Formula, Case, Theory, Remark, Result
Al vacancy near the interface of a SiO2 layer on the polar faces of Al0.25Ga0.75N, "IF 1, metal-face (0001) Al0.25Ga0.75N against SiO2, depth 5.8 Å in Al0.25Ga0.75N, NN: 4 N", TASK, one site in one model; a broken-symmetry spin state; the same calculation in HSE06 missed its lab check, effective U for charge state 0 0.79 eV
amorphous Na2Si2O5, "one triplet O2 molecule, at one cell's lowest site, centred 2.87 Å from the nearest atom of the undisturbed glass, closest contact O to Na 2.55 Å, at rest", r2SCAN+rVV10, a learned potential made the glass; bonds of the glass change; the search can miss sites where the gas takes an electron or reacts, largest harmonic wavenumber of the guest species with the host immobilized 1570 1/cm; 2nd highest harmonic frequency of the guest (host atoms fixed) 130 1/cm; 3rd highest harmonic eigenfrequency of the guest with the glass immobilised 120 1/cm; harmonic wavenumber ν̃ of the 4th highest guest mode in a rigid glass matrix 80 1/cm; harmonic wavenumber ν̃ of the 5th highest guest mode in a rigid glass matrix 50 1/cm; harmonic wavenumber ν̃ of the 6th highest guest mode in a rigid glass matrix 50 1/cm